| crystal | case | functional | remark | mean CN_eff(Ti) | mean Ti–ligand bond length [Å] | average net Bader charge per Ti atom [e] | mean Δ(bond vector) far from dopants [Å] |
|---|---|---|---|---|---|---|---|
| polar o-phase (Pca21) HfO₂ (111) film with 6 layers of metal ions and vacuum on both sides | polar axis c, with 1 × (OH⁻ added on the positive face and H⁺ added on the negative face), doped with 1 Ti for Hf per 45 Å² cell, dopants in the middle layers | r2SCAN+rVV10 | not checked against measurements | 6.1 | 2.026 | 2.35 | 0.01 |